formula; space group; system; functional; remark; result
aluminum nitride; -; phosphorus in an interstitial position (P_i), q = +5, without phonon-carrier scattering, orientational average; r2SCAN + T-matrix and Boltzmann transport; "this method missed its lab check on dopants that give free carriers; the defect's scattering is probably a little low; its structure depends on the supercell's size"; "defect concentration giving Δκ_L/κ_L,0 = −10% at 300 K 3.3e+18 cm^-3; defect concentration giving Δκ_L/κ_L,0 = −50% at 300 K 4.8e+19 cm^-3"
zinc telluride; -; aluminum at the zinc position (Al_Zn), q = +1, without phonon-carrier scattering; PBEsol (partly with r2SCAN force constants) + T-matrix and Boltzmann transport; "the same calculation in r2SCAN missed its lab check on dopants that give free carriers; the defect's scattering is probably a little low"; defect concentration giving Δκ_L/κ_L,0 = −10% at 300 K 1.1e+20 cm^-3
indium(III) arsenide; -; lanthanum at the indium position (La_In), electrically neutral; HSE06 (partly with r2SCAN force constants) + T-matrix and Boltzmann transport; "the same calculation in r2SCAN missed its lab check; from a small supercell, whose images affect the defect strongly"; "defect concentration giving Δκ_L/κ_L,0 = −10% at 300 K 1.7e+18 cm^-3; defect concentration giving Δκ_L/κ_L,0 = −50% at 300 K 5.1e+19 cm^-3"
zinc-blende GeSi; -; tungsten at the germanium position (W_Ge), ordered model, q = -2, without phonon-carrier scattering; PBEsol (partly with r2SCAN force constants) + T-matrix and Boltzmann transport; "the same calculation in r2SCAN missed its lab check on dopants that give free carriers; from a small supercell, whose images affect the defect strongly; the real, disordered material conducts heat much less well"; "defect concentration giving Δκ_L/κ_L,0 = −10% at 300 K 1.7e+18 cm^-3; defect concentration giving Δκ_L/κ_L,0 = −50% at 300 K 3.7e+19 cm^-3"
4H-SiC; P63mc; H on C's site, 4H polytype, quasi-cubic (k) C site, charge -1, H relaxed off the site, no free-carrier scattering, averaged over directions; HSE06 (partly with r2SCAN force constants) + T-matrix and Boltzmann transport; "the same calculation in r2SCAN missed its lab check on dopants that give free carriers; the defect's scattering is probably a little low; from a small supercell, whose images affect the defect strongly; rough, as an atom is too loosely held to be harmonic"; "defect concentration giving Δκ_L/κ_L,0 = −10% at 300 K 8.3e+17 cm^-3; defect concentration giving Δκ_L/κ_L,0 = −50% at 300 K 1.5e+19 cm^-3"